Compound; Symmetry; System; Functional; Result
ZnO; F-43m; +1.5% uniaxial strain along [001]; PET-OMat-S (machine-learned potential); "strain energy Es 0.610 meV/atom; longitudinal stress in uniaxial tension (+) or compression (−) 1.024 GPa"
Hf2C; P-3m1; -; r²SCAN; "300 K lattice-scattering resistivity in the basal plane 21.41 μΩ·cm; c-axis resistivity due to electron-phonon scattering at 300 K 44.84 μΩ·cm; total EPC strength λ 0.381; mean free path le of conduction electrons at 300 K 6.080 nm"